Computed values

1. amorphous InGaZnO4, In atom (bonded to 5 O; 3.55 Å from the defect) at an O vacancy holding one H (charge -1; as H on metal; the missing O was bonded to 2 In, 1 Ga and 1 Zn; nearest metals In at 2.1 Å, Ga at 2.1 Å, Zn at 2.2 Å, In at 2.3 Å and Zn at 3.3 Å): HSE06 on r2SCAN geometries (remark: such values missed their lab check, which had only other elements; a learned potential made the glass; it may ionize in a larger cell; metals trap two of the electrons, and in HSE06 such forms are almost never as stable as charge +1; the sign means little, as η is near 1) quadrupole coupling C_Q of ¹¹⁵In 225 MHz